First-principles data

When AlZrMoS₅ in R3m is calculated with r²SCAN+rVV10, the atomic volume is 19.7 Å^3/atom.